Computed values

F1 H1 Mg1 O1 in Pmn21 was studied in HSE06 (remark: doubtful: it includes the strain energy of another functional's geometry), where its formation enthalpy equals -2.5 eV/atom.
Cd2 La6 Ru6 Zn1 in Immm was studied in PBEsol, where its density of states within about 0.4 eV of the Fermi energy equals 0.817 states/eV per atom and its E_mix (ref. La2Ru2Zn and La2Ru2Cd, both Immm) equals 4.341 meV atom⁻¹.
A neutral aluminum self-interstitial in Al1 Pt1 Sc1 in Pnma (simulation box of 24 atoms) was studied in r²SCAN, where its largest displacement of a host atom equals 1.031 angstrom.
Within r²SCAN, a neutral aluminum-on-rhodium antisite defect in Al4 Cu2 Rh1 in Cmmm (simulation box of 42 atoms) is found to have a density of states within about 0.4 eV of the Fermi energy of 0.189 states/eV per atom.